First-principles data

According to PBE0-D3(BJ), the gas-phase reaction TaMeF4 → TaMeF3 + F has a Ta-F distance to the leaving ligand in the reactant of 1.876 Å, a total Wiberg-Mayer bond order to the leaving ligand of 0.80, a relaxed force constant of the bond that breaks of 440 N/m, a Bader charge on the leaving ligand in the reactant of -0.68 e and an electronic dissociation energy to unrelaxed fragments of 666 kJ/mol.

According to ωB97M(2) with measured sublimation enthalpies and rev-vdW-DF2's formation energy of the solid, the reaction 2 NiCp(NO)(g) + 2 SiHCl3(g) + H2(g) → Ni2Si(s) + SiCl4(g) + 2 CpH(g) + 2 NO(g) + 2 HCl(g) (remark: the same calculation in ωB97M-V missed its lab check) has a reaction enthalpy at 298 K of 2.36 eV.

At the r2SCAN+rVV10 level, initially bare (110)-oriented rutile SnO2 after a surface uptake of 2.3 × 10¹⁴ HCl/cm² (1.29 nm² cell) (remark: sensitive to the slab's thickness) shows a mean Bader charge (added H bonded to 1 O) of 0.62 e and a mean H-O bond length (added H bonded to 1 O) of 0.978 Å.

At the r2SCAN+rVV10//rev-vdW-DF2 level, Ni(CH3N(CH3)CH2C(CH3)O)* → Ni* + CH3N(CH3)CH2C(CH3)O* on Ni(111) (remark: the same calculation in rev-vdW-DF2 missed its lab check; close to its periodic image, so may depend on the cell's size) shows an activation barrier from the adsorbed reactant of 0.35 eV.

According to r2SCAN+rVV10, MoO2Cl2 adsorbed on a full inhibitor layer of pivalic acid (bound by tBuCOOH + NH2* → C5H9O2* + NH3; 3.4 per nm²) on a-Si3N4 with an areal density of 4.3 per nm² for NH2 and 4.3 per nm² for NH (1.16 nm² cell) (remark: not checked against measurements; one patch of a glass that a learned potential made; the slab has a lower form) has a molecular adsorption energy (negative if bound) of -0.34 eV.

According to optB88-vdW//r2SCAN+rVV10, the reaction Si-H* + TiBr4 → Si-Br* + TiHBr3 on H-passivated Si(100)-2×1 with each dimer atom bonded to one H (1.18 nm² cell) (remark: r2SCAN+rVV10 missed its lab check on barriers) has an activation barrier (from the adsorbed state) of 1.07 eV and a transition-state energy (relative to the separated reactants) of 0.54 eV.

According to r2SCAN-D4//ωB97X-D3(BJ), the gas-phase electron-impact dissociative ionization Rh(NH2)(OAc)2 + e⁻ → NH2⁺ + Rh(OAc)2 + 2e⁻ (remark: not checked against measurements) has a thermochemical threshold energy at 0 K of 13.16 eV.

According to ωB97X-D3(BJ), the gas-phase silylation SiH(CH3)3 + Si2H6 → CH3Si(CH3)2SiH3 + SiH4 has a Si-H distance (reacting bond in the first reactant) of 1.49 Å, a Si-H Mayer bond order (reacting bond in the first reactant) of 0.94, a Hirshfeld charge on the Si in the first reactant of 0.36 e, a Si-Si distance (reacting bond in the second reactant) of 2.33 Å, a Si-Si Mayer bond order (reacting bond in the second reactant) of 0.95 and a Hirshfeld charge on the Si at the reaction site in the second reactant of 0.2 e.

According to HSE06 on r2SCAN geometries, a Zn atom (neighbours O at 1.89, 1.92 and 1.95 Å; nearest metal Zn at 2.77 Å; 1.81 Å from the defect) at an O vacancy (charge +1; the missing O was bonded to 1 In, 1 Ga and 2 Zn; nearest metals Zn at 1.8 Å, Zn at 1.8 Å, In at 2.6 Å, Ga at 2.9 Å and Zn at 3.5 Å) in amorphous In-Ga-Zn-O (In:Ga:Zn = 5:1:6) (remark: not checked against measurements; a learned potential made the glass; it may ionize in a larger cell; the isotropic part lacks core polarization; this form is never the stable one in HSE06) has an isotropic ⁶⁷Zn hyperfine coupling of 179 MHz, a principal ⁶⁷Zn hyperfine value (smallest in size) of 169 MHz, a principal ⁶⁷Zn hyperfine value (middle in size) of 170 MHz and a principal ⁶⁷Zn hyperfine value (largest in size) of 197 MHz.

At the harmonic transition-state theory on r2SCAN+rVV10//rev-vdW-DF2 level, Al(CH3)* + H* → Al* + CH4* on the Al-terminated RuAl(100) surface (remark: the same calculation in rev-vdW-DF2 missed its lab check on barriers; a lower minimum lies just before the saddle) shows a log10 of the forward rate constant in s⁻¹ (200 °C, per site at unit coverages) of -1.4, a log10 of the forward rate constant in s⁻¹ (300 °C, per site at unit coverages) of 1.2 and a log10 of the forward rate constant in s⁻¹ (400 °C, per site at unit coverages) of 3.0.

At the ωB97X-D3(BJ) level, gaseous NbOBr2 (name: dibromooxoniobium) shows a Nb-O distance of 1.672 Å, a Nb-Br distance (center to ligand) of 2.440 Å, a Br-Nb-Br angle of 129 degrees and a Br-Nb-O angle of 116 degrees.

At the rev-vdW-DF2 level, solid Hf(C5H5)2(OMe)Cl (molecular crystal, space group Pbca, 8 formula units per primitive cell, hypothetical packing copied from the Ti analogue) shows a mean Hf-Cl bond length of 2.462 Å, a mean Hf-O bond length of 1.941 Å, a mean Hf-C bond length of 2.514 Å, a shortest intermolecular C-H contact of 2.68 Å, a shortest intermolecular C-C contact of 3.27 Å and a shortest intermolecular Cl-H contact of 2.75 Å.